Relaxed structures from a DFT study of Mg at the Σ19 (331)[1-10] symmetric tilt grain boundary in fcc Al

They can include metastable forms and reference structures, such as a clean host or a free molecule. Learned potentials proposed many of the starting structures, and made any amorphous part.

A periodic cell (Al150), relaxed in r2SCAN with the first 25 atoms held:
150
Lattice="7.0616 -6.1562 0 7.0616 6.1562 0 0 0 28.4413" pbc="T T T"
Al 2.824 -1.581 0
Al 5.649 -1.581 0
Al 8.474 -1.581 0
Al 11.299 -1.581 0
Al 7.062 4.575 0
Al 1.412 0.631 1.297
Al 4.237 0.631 1.297
Al 7.062 0.631 1.297
Al 9.886 0.631 1.297
Al 12.711 0.631 1.297
Al 4.237 -3.211 1.921
Al 7.062 -3.211 1.921
Al 9.887 -3.211 1.921
Al 5.649 2.945 1.921
Al 8.474 2.945 1.921
Al 4.237 -3.211 26.52
Al 7.062 -3.211 26.52
Al 9.887 -3.211 26.52
Al 5.649 2.945 26.52
Al 8.474 2.945 26.52
Al 1.412 0.631 27.145
Al 4.237 0.631 27.145
Al 7.062 0.631 27.145
Al 9.886 0.631 27.145
Al 12.711 0.631 27.145
Al 2.83 -1.009 2.963
Al 5.656 -1.01 2.963
Al 8.481 -1.011 2.964
Al 11.303 -1.013 2.967
Al 7.069 5.144 2.965
Al 5.665 -4.84 3.907
Al 8.49 -4.839 3.917
Al 4.253 1.32 3.918
Al 7.076 1.32 3.915
Al 9.901 1.316 3.915
Al 4.253 -2.59 4.771
Al 7.082 -2.591 4.767
Al 9.902 -2.593 4.778
Al 5.666 3.563 4.774
Al 8.493 3.562 4.775
Al 2.846 -0.307 5.707
Al 5.674 -0.313 5.698
Al 8.504 -0.308 5.7
Al 11.322 -0.318 5.705
Al 7.089 5.839 5.702
Al 5.677 -4.202 6.6
Al 8.505 -4.187 6.645
Al 4.266 1.969 6.642
Al 7.091 1.969 6.641
Al 9.925 1.969 6.643
Al 4.269 -1.916 7.519
Al 7.1 -1.915 7.502
Al 9.918 -1.928 7.522
Al 5.685 4.226 7.528
Al 8.514 4.226 7.527
Al 7.108 -5.825 8.442
Al 11.338 0.336 8.458
Al 2.862 0.364 8.47
Al 5.689 0.364 8.466
Al 8.534 0.379 8.453
Al 5.69 -3.554 9.263
Al 8.489 -3.505 9.403
Al 4.273 2.634 9.395
Al 7.122 2.64 9.402
Al 9.947 2.631 9.411
Al 7.162 -1.207 10.208
Al 4.292 -1.254 10.259
Al 9.934 -1.291 10.265
Al 8.549 4.849 10.28
Al 5.705 4.87 10.269
Al 7.142 -5.191 11.168
Al 11.35 1.023 11.22
Al 2.807 1.136 11.212
Al 5.717 1.065 11.196
Al 8.553 1.062 11.247
Al 5.952 -2.949 11.829
Al 4.273 3.232 12.259
Al 7.14 3.242 12.276
Al 10.071 3.261 12.331
Al 9.885 -0.695 12.889
Al 1.459 -0.592 12.921
Al 7.099 -0.617 12.876
Al 12.766 -0.62 12.914
Al 4.213 -0.413 12.87
Al 7.074 -4.576 14.214
Al 5.338 -2.365 14.176
Al 11.238 1.383 14.242
Al 8.476 1.594 14.219
Al 2.832 1.698 14.191
Al 5.697 1.657 14.231
Al 9.87 -0.689 15.514
Al 1.43 -0.616 15.536
Al 7.071 -0.632 15.524
Al 12.742 -0.647 15.529
Al 4.188 -0.454 15.549
Al 9.978 3.234 16.134
Al 8.488 -2.973 16.17
Al 4.266 3.197 16.196
Al 7.117 3.217 16.181
Al 5.733 -2.965 16.579
Al 5.689 1.022 17.24
Al 8.511 1.022 17.203
Al 11.304 0.974 17.231
Al 7.089 -5.187 17.264
Al 2.822 1.044 17.281
Al 4.253 -1.28 18.198
Al 7.113 -1.271 18.211
Al 9.906 -1.319 18.173
Al 5.671 4.839 18.176
Al 8.505 4.833 18.178
Al 7.091 2.604 19.046
Al 9.915 2.6 19.035
Al 8.483 -3.542 19.071
Al 4.261 2.609 19.061
Al 5.668 -3.578 19.172
Al 7.085 -5.843 19.993
Al 2.835 0.336 19.993
Al 5.668 0.336 19.983
Al 8.503 0.341 19.98
Al 11.315 0.315 19.984
Al 4.248 -1.941 20.93
Al 7.08 -1.936 20.936
Al 9.899 -1.948 20.918
Al 5.666 4.206 20.915
Al 8.493 4.203 20.917
Al 5.66 -4.218 21.837
Al 8.485 -4.209 21.808
Al 7.073 1.948 21.802
Al 9.9 1.948 21.801
Al 4.249 1.95 21.805
Al 2.831 -0.326 22.744
Al 5.656 -0.327 22.743
Al 8.486 -0.323 22.74
Al 11.308 -0.334 22.74
Al 7.074 5.823 22.742
Al 4.241 -2.603 23.677
Al 7.067 -2.601 23.674
Al 9.892 -2.603 23.667
Al 5.655 3.554 23.668
Al 8.481 3.553 23.669
Al 5.651 -4.85 24.534
Al 8.479 -4.847 24.528
Al 4.242 1.311 24.527
Al 7.066 1.311 24.525
Al 9.888 1.308 24.525
Al 2.825 -1.014 25.48
Al 5.649 -1.014 25.479
Al 8.475 -1.013 25.477
Al 11.299 -1.016 25.476
Al 7.063 5.14 25.48

A slab (Al149Mg), relaxed in r2SCAN with the first 25 atoms held:
150
Lattice="7.0616 -6.1562 0 7.0616 6.1562 0 0 0 39.69" pbc="T T F"
Al 4.233 -3.184 18.348
Al 7.058 -3.184 18.348
Al 9.883 -3.184 18.348
Al 5.646 2.972 18.348
Al 8.47 2.972 18.348
Al 1.409 0.672 19.01
Al 4.233 0.672 19.01
Al 7.058 0.672 19.01
Al 9.883 0.672 19.01
Al 12.707 0.672 19.01
Al 2.821 -1.57 20.294
Al 5.645 -1.57 20.294
Al 8.471 -1.57 20.294
Al 11.295 -1.57 20.294
Al 7.058 4.586 20.294
Al 1.409 0.655 21.597
Al 4.233 0.655 21.597
Al 7.058 0.655 21.597
Al 9.883 0.655 21.597
Al 12.707 0.655 21.597
Al 4.233 -3.189 22.247
Al 7.058 -3.189 22.247
Al 9.883 -3.189 22.247
Al 5.646 2.967 22.247
Al 8.47 2.967 22.247
Mg 7.057 -4.461 6.109
Al 2.887 1.606 6.388
Al 5.661 1.596 6.413
Al 8.452 1.593 6.411
Al 11.227 1.604 6.388
Al 1.413 -0.598 7.259
Al 4.25 -0.615 7.286
Al 7.06 -0.637 7.273
Al 9.87 -0.617 7.287
Al 12.703 -0.598 7.262
Al 5.634 -2.849 8.093
Al 8.48 -2.848 8.095
Al 4.247 3.329 8.092
Al 7.056 3.318 8.098
Al 9.865 3.328 8.091
Al 7.058 -5.092 9.065
Al 2.826 1.047 9.097
Al 5.652 1.044 9.115
Al 8.462 1.044 9.115
Al 11.288 1.046 9.096
Al 1.407 -1.222 9.991
Al 4.233 -1.231 9.998
Al 7.057 -1.232 10
Al 9.881 -1.232 9.998
Al 12.709 -1.222 9.991
Al 5.642 -3.493 10.879
Al 8.47 -3.493 10.88
Al 4.234 2.668 10.874
Al 7.056 2.669 10.885
Al 9.879 2.669 10.873
Al 7.058 -5.77 11.818
Al 2.821 0.379 11.834
Al 5.644 0.379 11.84
Al 8.471 0.38 11.839
Al 11.295 0.381 11.836
Al 5.64 4.268 12.746
Al 8.465 4.268 12.748
Al 4.227 -1.895 12.753
Al 7.052 -1.894 12.755
Al 9.878 -1.895 12.754
Al 5.643 -4.159 13.645
Al 8.466 -4.159 13.646
Al 4.231 2.001 13.65
Al 9.878 2.001 13.648
Al 7.055 2.002 13.65
Al 2.819 -0.278 14.582
Al 5.641 -0.279 14.585
Al 8.466 -0.279 14.585
Al 11.29 -0.278 14.584
Al 7.055 5.877 14.579
Al 7.051 -2.551 15.515
Al 4.229 -2.55 15.514
Al 9.874 -2.548 15.515
Al 5.638 3.609 15.513
Al 8.463 3.609 15.513
Al 5.64 -4.803 16.368
Al 8.465 -4.802 16.37
Al 4.229 1.354 16.369
Al 7.053 1.354 16.371
Al 9.878 1.355 16.369
Al 2.817 -0.966 17.334
Al 5.642 -0.966 17.335
Al 8.466 -0.966 17.337
Al 11.29 -0.966 17.336
Al 7.053 5.191 17.333
Al 2.827 -0.984 23.276
Al 5.651 -0.983 23.277
Al 8.476 -0.984 23.276
Al 11.3 -0.984 23.276
Al 7.063 5.173 23.277
Al 5.655 -4.828 24.231
Al 8.48 -4.827 24.232
Al 4.244 1.329 24.232
Al 7.068 1.329 24.232
Al 9.892 1.329 24.232
Al 4.247 -2.582 25.094
Al 7.071 -2.581 25.094
Al 9.896 -2.581 25.095
Al 5.659 3.575 25.095
Al 8.484 3.575 25.095
Al 2.839 -0.314 26.021
Al 5.663 -0.313 26.021
Al 8.488 -0.313 26.021
Al 11.312 -0.314 26.021
Al 7.075 5.842 26.021
Al 5.668 -4.201 26.956
Al 8.492 -4.201 26.957
Al 4.255 1.956 26.957
Al 7.08 1.956 26.957
Al 9.905 1.956 26.957
Al 4.259 -1.927 27.851
Al 7.084 -1.927 27.852
Al 9.909 -1.927 27.852
Al 5.672 4.229 27.852
Al 8.496 4.229 27.852
Al 7.086 -5.811 28.807
Al 2.849 0.345 28.807
Al 5.674 0.346 28.806
Al 8.499 0.346 28.807
Al 11.324 0.345 28.806
Al 5.68 -3.543 29.704
Al 8.504 -3.543 29.704
Al 4.267 2.613 29.704
Al 7.092 2.613 29.704
Al 9.916 2.613 29.704
Al 4.27 -1.271 30.585
Al 7.095 -1.271 30.586
Al 9.92 -1.271 30.586
Al 5.683 4.885 30.586
Al 8.507 4.885 30.586
Al 7.092 -5.159 31.601
Al 2.854 0.998 31.601
Al 5.679 0.998 31.602
Al 8.504 0.997 31.602
Al 11.329 0.997 31.601
Al 5.686 -2.934 32.429
Al 8.51 -2.934 32.43
Al 4.273 3.222 32.43
Al 7.098 3.222 32.429
Al 9.923 3.222 32.429
Al 1.447 -0.719 33.289
Al 4.272 -0.719 33.289
Al 7.097 -0.719 33.289
Al 9.922 -0.719 33.289
Al 12.746 -0.72 33.289

A slab (Al149Mg), relaxed in r2SCAN with the first 25 atoms held:
150
Lattice="7.0616 -6.1562 0 7.0616 6.1562 0 0 0 39.69" pbc="T T F"
Al 4.233 -3.184 18.348
Al 7.058 -3.184 18.348
Al 9.883 -3.184 18.348
Al 5.646 2.972 18.348
Al 8.47 2.972 18.348
Al 1.409 0.672 19.01
Al 4.233 0.672 19.01
Al 7.058 0.672 19.01
Al 9.883 0.672 19.01
Al 12.707 0.672 19.01
Al 2.821 -1.57 20.294
Al 5.645 -1.57 20.294
Al 8.471 -1.57 20.294
Al 11.295 -1.57 20.294
Al 7.058 4.586 20.294
Al 1.409 0.655 21.597
Al 4.233 0.655 21.597
Al 7.058 0.655 21.597
Al 9.883 0.655 21.597
Al 12.707 0.655 21.597
Al 4.233 -3.189 22.247
Al 7.058 -3.189 22.247
Al 9.883 -3.189 22.247
Al 5.646 2.967 22.247
Al 8.47 2.967 22.247
Al 7.068 -4.548 6.398
Al 2.831 1.608 6.398
Al 5.655 1.608 6.398
Al 8.48 1.608 6.398
Al 11.305 1.609 6.397
Al 1.421 -0.608 7.267
Al 4.245 -0.608 7.268
Al 7.07 -0.607 7.269
Al 9.895 -0.608 7.268
Al 12.719 -0.608 7.267
Al 5.652 -2.833 8.085
Al 8.477 -2.833 8.084
Al 4.24 3.323 8.084
Al 7.065 3.323 8.084
Al 9.889 3.323 8.084
Al 7.065 -5.107 9.103
Al 2.828 1.049 9.103
Al 5.653 1.049 9.104
Al 8.477 1.049 9.104
Al 11.302 1.05 9.103
Al 1.415 -1.228 9.991
Al 4.24 -1.228 9.992
Al 7.064 -1.228 9.993
Al 9.889 -1.228 9.992
Al 5.652 4.928 9.991
Al 5.65 -3.49 10.877
Al 8.475 -3.49 10.877
Al 4.238 2.666 10.877
Al 7.062 2.667 10.877
Al 9.887 2.667 10.876
Al 7.063 -5.775 11.835
Al 2.826 0.381 11.835
Al 5.65 0.381 11.835
Al 8.475 0.381 11.835
Al 11.3 0.381 11.835
Al 4.232 -1.891 12.752
Al 7.056 -1.891 12.753
Al 9.882 -1.891 12.752
Al 5.644 4.265 12.752
Al 8.469 4.265 12.752
Al 5.645 -4.156 13.65
Al 8.47 -4.156 13.649
Al 4.233 2 13.649
Al 7.057 2 13.649
Al 9.882 2.001 13.649
Al 2.819 -0.277 14.583
Al 5.644 -0.278 14.583
Al 8.469 -0.278 14.583
Al 11.293 -0.277 14.583
Al 7.056 5.878 14.583
Al 4.228 -2.547 15.514
Al 7.053 -2.547 15.514
Al 9.877 -2.548 15.514
Al 5.64 3.608 15.514
Al 8.465 3.609 15.514
Al 5.641 -4.801 16.369
Al 8.466 -4.801 16.369
Al 4.23 1.355 16.37
Al 7.054 1.355 16.37
Al 9.879 1.355 16.37
Al 2.817 -0.966 17.334
Al 5.642 -0.966 17.334
Al 8.467 -0.965 17.334
Al 11.291 -0.965 17.334
Al 7.054 5.191 17.334
Al 2.827 -0.983 23.275
Al 5.653 -0.982 23.278
Al 8.475 -0.985 23.277
Al 11.3 -0.984 23.279
Al 7.064 5.172 23.276
Al 5.656 -4.824 24.23
Al 8.481 -4.822 24.232
Al 4.244 1.331 24.231
Al 7.066 1.33 24.232
Al 9.893 1.329 24.233
Al 4.246 -2.579 25.094
Al 7.071 -2.578 25.101
Al 9.897 -2.579 25.102
Al 5.659 3.577 25.093
Al 8.483 3.576 25.093
Al 2.839 -0.308 26.015
Al 5.665 -0.311 26.022
Al 8.488 -0.311 26.022
Al 11.312 -0.311 26.026
Al 7.076 5.849 26.016
Al 5.665 -4.196 26.953
Al 8.491 -4.189 26.968
Al 4.256 1.961 26.954
Al 7.079 1.956 26.96
Al 9.905 1.956 26.959
Al 4.259 -1.919 27.848
Al 5.672 4.234 27.846
Al 8.495 4.236 27.843
Al 7.085 -1.919 27.859
Al 9.906 -1.921 27.859
Al 7.086 -5.805 28.789
Al 5.68 0.346 28.813
Al 8.497 0.348 28.811
Al 11.315 0.344 28.812
Al 2.851 0.352 28.789
Al 5.676 -3.529 29.696
Al 8.502 -3.529 29.738
Al 4.27 2.626 29.696
Al 7.096 2.622 29.701
Al 9.912 2.622 29.701
Al 4.27 -1.261 30.579
Al 7.105 -1.276 30.617
Al 9.909 -1.277 30.617
Al 5.681 4.894 30.581
Al 8.506 4.892 30.575
Al 7.07 -5.165 31.55
Al 2.874 0.991 31.549
Al 5.688 1.011 31.585
Al 8.502 1.008 31.607
Al 11.317 1.013 31.586
Al 5.644 -2.912 32.427
Al 4.314 3.242 32.43
Al 7.107 3.239 32.434
Al 9.914 3.242 32.431
Mg 8.509 -3.039 32.792
Al 1.447 -0.664 33.275
Al 4.24 -0.676 33.291
Al 7.038 -0.651 33.311
Al 9.981 -0.653 33.311
Al 12.779 -0.68 33.293

A slab (Al150Mg), relaxed in r2SCAN with the first 25 atoms held:
151
Lattice="7.0616 -6.1562 0 7.0616 6.1562 0 0 0 39.69" pbc="T T F"
Al 4.233 -3.184 18.348
Al 7.058 -3.184 18.348
Al 9.883 -3.184 18.348
Al 5.646 2.972 18.348
Al 8.47 2.972 18.348
Al 1.409 0.672 19.01
Al 4.233 0.672 19.01
Al 7.058 0.672 19.01
Al 9.883 0.672 19.01
Al 12.707 0.672 19.01
Al 2.821 -1.57 20.294
Al 5.645 -1.57 20.294
Al 8.471 -1.57 20.294
Al 11.295 -1.57 20.294
Al 7.058 4.586 20.294
Al 1.409 0.655 21.597
Al 4.233 0.655 21.597
Al 7.058 0.655 21.597
Al 9.883 0.655 21.597
Al 12.707 0.655 21.597
Al 4.233 -3.189 22.247
Al 7.058 -3.189 22.247
Al 9.883 -3.189 22.247
Al 5.646 2.967 22.247
Al 8.47 2.967 22.247
Al 7.068 -4.554 6.393
Al 2.831 1.601 6.391
Al 5.655 1.6 6.393
Al 8.48 1.601 6.396
Al 11.305 1.601 6.396
Al 1.421 -0.614 7.265
Al 4.245 -0.613 7.266
Al 7.07 -0.615 7.266
Al 9.895 -0.615 7.268
Al 12.719 -0.613 7.268
Al 5.653 -2.84 8.083
Al 8.478 -2.841 8.081
Al 4.24 3.315 8.082
Al 7.065 3.316 8.082
Al 9.89 3.317 8.083
Al 7.065 -5.112 9.101
Al 2.828 1.044 9.099
Al 5.652 1.044 9.1
Al 8.477 1.044 9.102
Al 11.302 1.045 9.103
Al 1.415 -1.232 9.99
Al 4.24 -1.233 9.989
Al 7.065 -1.233 9.99
Al 9.889 -1.233 9.991
Al 5.652 4.923 9.99
Al 5.65 -3.494 10.876
Al 8.474 -3.494 10.874
Al 4.237 2.662 10.874
Al 7.062 2.662 10.874
Al 9.887 2.662 10.876
Al 7.062 -5.778 11.833
Al 2.825 0.378 11.832
Al 5.649 0.377 11.832
Al 8.474 0.377 11.833
Al 11.299 0.377 11.834
Al 4.231 -1.894 12.751
Al 7.056 -1.894 12.751
Al 9.881 -1.894 12.751
Al 5.643 4.261 12.751
Al 8.468 4.262 12.751
Al 5.645 -4.158 13.649
Al 8.469 -4.158 13.649
Al 4.232 1.999 13.649
Al 7.056 1.998 13.648
Al 9.881 1.998 13.647
Al 2.818 -0.279 14.582
Al 5.642 -0.28 14.582
Al 8.467 -0.28 14.583
Al 11.291 -0.279 14.582
Al 7.055 5.877 14.582
Al 4.227 -2.549 15.512
Al 7.052 -2.548 15.513
Al 9.876 -2.548 15.512
Al 5.639 3.607 15.512
Al 8.464 3.607 15.512
Al 5.64 -4.802 16.369
Al 8.466 -4.801 16.37
Al 4.228 1.356 16.37
Al 7.052 1.355 16.37
Al 9.877 1.354 16.369
Al 2.817 -0.967 17.333
Al 5.641 -0.966 17.332
Al 8.466 -0.966 17.334
Al 11.291 -0.965 17.333
Al 7.054 5.191 17.332
Al 2.826 -0.986 23.271
Al 5.651 -0.985 23.271
Al 8.476 -0.986 23.273
Al 11.302 -0.986 23.273
Al 7.064 5.17 23.27
Al 5.66 -4.829 24.231
Al 8.483 -4.827 24.229
Al 4.249 1.33 24.229
Al 7.071 1.327 24.231
Al 9.895 1.328 24.231
Al 4.25 -2.582 25.089
Al 7.072 -2.582 25.09
Al 9.898 -2.582 25.093
Al 5.664 3.576 25.093
Al 8.486 3.574 25.09
Al 2.841 -0.315 26.01
Al 5.667 -0.313 26.018
Al 8.492 -0.311 26.016
Al 11.315 -0.311 26.017
Al 7.08 5.843 26.017
Al 5.669 -4.2 26.958
Al 8.496 -4.199 26.953
Al 4.261 1.957 26.954
Al 7.09 1.956 26.958
Al 9.911 1.962 26.96
Al 7.088 -1.927 27.843
Al 9.911 -1.932 27.846
Al 5.676 4.229 27.843
Al 4.263 -1.926 27.856
Al 8.504 4.232 27.855
Al 7.086 -5.811 28.796
Al 2.855 0.342 28.779
Al 5.686 0.345 28.792
Al 8.514 0.34 28.799
Al 11.32 0.342 28.801
Al 5.682 -3.547 29.698
Al 8.504 -3.542 29.699
Al 4.278 2.614 29.699
Al 7.102 2.61 29.697
Al 9.924 2.62 29.713
Al 4.287 -1.274 30.583
Al 7.106 -1.269 30.575
Al 9.925 -1.287 30.603
Al 5.681 4.885 30.574
Al 8.499 4.881 30.582
Al 2.862 0.962 31.494
Al 7.081 -5.158 31.582
Al 5.706 0.999 31.575
Al 8.527 1.018 31.601
Al 11.321 1.019 31.603
Al 5.688 -2.922 32.434
Al 8.493 -2.943 32.44
Al 4.302 3.21 32.444
Al 7.106 3.234 32.431
Al 9.928 3.277 32.46
Al 1.409 -0.689 33.32
Al 4.323 -0.682 33.32
Al 7.127 -0.699 33.273
Al 9.927 -0.725 33.296
Al 12.727 -0.705 33.272
Mg 2.862 1.574 34.338
